Simulation summary

compound	space group	system	method	remark	result
isolated neutral Mn–Os diatomic system	-	lowest-energy state found, classical scattering from the repulsive branch, as a function of c.m. collision energy	scalar-relativistic CCSD(T)	not checked against measurements; less sure, as one determinant describes the pair poorly	σMT(E = 100 eV) 3.94 Å²
amorphous In-Ga-Zn oxide (In:Ga:Zn = 1:3:6)	-	O atom (bonded to 2 Ga and 1 Zn; 3.16 Å from the defect) at an O vacancy (charge +2; the missing O was bonded to 1 In, 1 Ga and 1 Zn; nearest metals Ga at 2.3 Å, Zn at 2.4 Å, In at 2.5 Å, Ga at 2.7 Å and Zn at 3.2 Å)	DFT-r2SCAN	such values missed their lab check; a learned potential made the glass	C_Q (e²qQ/h) of ¹⁷O 4.66 MHz; η (EFG) 0.53
AlN(10-10) with NH2 on every surface Al and H on every surface N, one per atom	-	reaction N-AlMe(OiPr)* + H → N-AlMe* + iPrOH (ligand's removal by a hydrogen atom; following N-H* + AlMe2(OiPr) → N-AlMe(OiPr)* + CH4; the grafted Al is bonded to one N and one NH2 of the surface), A = 0.93 nm² per surface cell	rev-vdW-DF2//r²SCAN+rVV10	not checked against measurements	pre-reaction adsorption energy, negative when bound -0.34 eV; reaction energy ΔE, separated reactants → separated products 0.43 eV; energy change from separated reactants to products still adsorbed on the surface 0.07 eV; energy cost of desorbing the gaseous product from the surface 0.36 eV
post-reaction complex of the ligand exchange SiF4 + AlH(CH3)2 → SiHF3 + Al(CH3)2F in the gas phase	-	2S+1 = 1	PBE0-D3(BJ)//ωB97X-D3(BJ)	not checked against measurements	enthalpy minus the summed enthalpies of the isolated reactants, all at 298 K -87.5 kJ/mol
As dangling bond (back-bonded to two Ga) near the Al2O3/As-terminated GaAs(001) interface	-	0.7 Å into the GaAs from interface 1, the upper As-terminated (001) face of GaAs against Al2O3, Fermi level at the VBM of GaAs, against H2 molecules	HISS	one site in one model; not checked against measurements	formation energy relative to the H-passivated site (q = +1) -0.55 eV; formation energy relative to the H-passivated site (q = 0) 0.65 eV; formation energy relative to the H-passivated site (q = -1) 1.51 eV
reaction HCl* + O* → OH* + Cl* on Ru/Si-terminated CsCl-type RuSi(110)	-	-	harmonic transition-state theory on rev-vdW-DF2	this method missed its lab check on barriers	log10 of the forward reaction rate per site in s⁻¹ at unit coverages and 200 °C 11.4; log10 of the forward reaction rate per site in s⁻¹ at unit coverages and 300 °C 11.4; log10 of the forward reaction rate per site in s⁻¹ at unit coverages and 400 °C 11.5; log10(k_rev/s⁻¹) at 300 °C, per site at unit coverages 6.1
a free-standing (101) film of 4 cation layers cut from anatase (I41/amd) TiO2	-	at -2% biaxial strain, bare	one-shot HSE06 on r²SCAN+rVV10 orbitals and geometries	this method missed its lab check; the k-mesh can miss a band edge	IP (bulk VBM, average of both sides) 8.34 eV
beta-silicon nitride	-	gallium replacing silicon, charge -1, atom: N with 2 Si at 1.68 Å and 1 Ga at 1.88 Å, 1.9 Å from the defect	r²SCAN ΔSCF	such values missed their lab check	ΔEB(N 1s) relative to the same site in the perfect lattice -1.31 eV; N 1s core-level shift with respect to the site-averaged pristine bulk value -1.21 eV; initial-state term of ΔEB(N 1s) (defective minus perfect crystal, same site) -1.20 eV; final-state contribution to the N 1s core-level shift relative to the same site in the perfect crystal -0.11 eV
suspended 5-cation-layer-thick membrane cut parallel to the (110) plane of polar orthorhombic HfO2 (Pmn2_1)	-	3.4 × 5.1 × 3.8 Å cell setting, -3% equibiaxial strain, adsorbate-free	r²SCAN+rVV10	not checked against measurements	average net cation charge from Bader analysis in cation layer 1 from the surface, mean of both surfaces 2.64 e; average net cation charge from Bader analysis in cation layer 2 from the surface, mean of both surfaces 2.66 e; average net cation charge from Bader analysis in cation layer 3 from the surface, mean of both surfaces 2.66 e
bare Mo(110) versus AlN(0001), with NH2 on three in four of the top Al atoms and NH3 on the rest	-	initial uptake of MoO2Cl2 after the inhibitor 3-hexyne (100 Pa; a full layer wherever it stays), precursor partial pressure 10 Pa	transition-state theory on r²SCAN+rVV10 (no better than guessing on published processes)	this method missed its lab check on sticking probabilities; first steps on ideal surfaces, not a film's selectivity; the limits are for a further step that takes 1 s or no time; this approach missed its lab check on selectivity; uptake on AlN is rough; uptake on Mo(110) is rough	lower limit of log10 r_uptake(Mo(110)) − log10 r_uptake(AlN) at 250 °C -1.1; lower limit of log10 r_uptake(Mo(110)) − log10 r_uptake(AlN) at 400 °C -0.6; lower limit of log10 r_uptake(Mo(110)) − log10 r_uptake(AlN) at 550 °C -0.3; upper bound on log10 of the uptake-rate ratio, Mo(110) to AlN, at 250 °C 2.2; upper bound on log10 of the uptake-rate ratio, Mo(110) to AlN, at 400 °C 1.9; upper bound on log10 of the uptake-rate ratio, Mo(110) to AlN, at 550 °C 1.8
CoSi2 (cobalt disilicide)	Fm-3m	fluorite phase, (001)[110] shear deformation with the remaining strain components free to relax	DFT-PBEsol	not checked against measurements; in r2SCAN an instability sets in before the peak	engineering shear strain γ at the ideal shear strength 35 %
gas-phase dissociation InH3(OMe2)⁺ (rearranged) → InH2(OMe2)⁺ + H	-	-	ωB97M-V//ωB97X-D3(BJ)	not checked against measurements; DFT may falsely share the charge between the ion's pieces	dissociation energy at 0 K 0.13 eV